DFT results

| formula | symmetry | system | functional | remark | result |
|---|---|---|---|---|---|
| germanium monotelluride | - | (11-20) film, ≈8-Å-thick layer | rev-vdW-DF2 | - | electron affinity 4.30 eV |
| ordered Zr0.5Ti0.5H | P-4m2, No. 115 | - | DFT (LDA) | - | density of states within about 0.4 eV of the Fermi level 0.669 states/eV per atom |
| FeMnIn2O6 | P-6m2, No. 187 | O_i^0 center, 30-atom cell, chemical potentials of the pure elements | DFT-PBE | not the ground state | formation energy -0.38 eV |
| Sn2SiGe3 | Cmc21 | - | DFT-PBE | - | formation energy 0.05 eV/atom |
| SrBaZr2O6 | P4/mmm | - | DFT-PBEsol | - | lattice constant a 4.162 Å; lattice constant c 8.322 Å; density 5.799 g/cm³; mean distance to the nearest neighbour 2.244 Å; mean distance from Sr to its 12 nearest neighbours 2.917 Å |
| MoSeTe | P6_3mc, No. 186 | - | DFT (LDA) | - | volume 22.0 Å³/atom |
| Ta2F | Fmmm, No. 69 | F_i^0 center, 36-atom cell, Ta-rich growth conditions | WC | doubtful: it includes the strain energy of another functional's geometry | formation energy -0.99 eV |
| V3Bi3N8 | Pm, No. 6 | Va_Bi^0 center (site 3 of 3), 28-atom cell, chemical potentials of the pure elements | DFT-PBE | doubtful | formation energy 3.84 eV |
| (100) molybdenum diarsenide surface | C2/m, No. 12 | film thickness 3.9 Å | PET-OMAD-S (machine-learned potential) | - | surface energy 1.33 J/m2 |
| ZnGeFe4O8 | F-43m, No. 216 | - | PW91 | doubtful: it includes the strain energy of another functional's geometry | energy of mixing from GeFe2O4 and ZnFe2O4 in the Fd-3m structure -33.45 meV/atom |
| (100) CuMgSe2 surface | Pmn2_1, No. 31 | film thickness 4.0 Å | DFT (LDA) | - | work function 5.73 eV |
| ordered HfNCl0.5Br0.5 | R3m, No. 160 | - | MACE-MPA-0+D3(BJ) (machine-learned potential) | - | volume 17.5 Å³/atom |